First-principles data

crystal	symmetry	system	theory	remark	electron work function [eV]
TiTa	#129	(001) facet, film thickness 19.3 Å	DFT-PBEsol	-	3.36
TaMoTe$_{4}$	-	substitutional antimony on the tellurium site (SbTe) (site 2 of 4) in a sheet, site fraction 1/24	DFT-HSE06	doubtful	5.12